β-Ga2O3 film (C2/m phase, (-201) orientation, free-standing, 6 cation layers), indexing cell: 12.2 × 3.0 × 5.8 Å, adsorbates: none
functional: r²SCAN+rVV10
remark: not checked against measurements
in-plane surface stress τ in the direction of the 3.04 Å cell vector (positive in tension): -2.55 N/m
surface stress σs perpendicular to the 3.04 Å cell vector (negative if compressive): -2.12 N/m
magnitude of the surface shear stress along the 3.04 Å cell edge: 0.01 N/m